Computed values

Crystal, Space group, Case, Functional, Result
AgP2BiSe6, "R-3, rhombohedral", "two-dimensional structure, 4 layers", PBE+D3(BJ), electron affinity (EA) 4.1 eV
SrBiSbO6, P312, -, HSE06@PBE, theoretical minimum direct band gap 3.443 eV
Nb2GeSe, "Imm2, orthorhombic", -, PBE, theoretical energy gap 0.0 eV
Ga2NAs(11-20) slab, "R3m, rhombohedral", 5.4 Å film, PBEsol, E_surf 0.5 J/m2